First-principles data

CrAu6In in P4/mmm, neutral Cr-on-In antisite, 32-atom cell, from the pure elements by PET-OMat-S (machine-learned potential) (remark: not the ground state) -> formation enthalpy 0.72 eV
Rh3 Ta1 Ti2 in P4/mmm by DFT-r2SCAN -> formation enthalpy -0.70 eV per atom